Crystal  Space group  Functional  Remark  Formation energy per atom [eV per atom]
ordered Mg0.5Hg0.5O  C2/c  MACE-MPA-0 (machine-learned potential)  -  -1.58
RbFeS2  C2/c  LDA  doubtful: it includes the strain energy of another functional's geometry  -0.91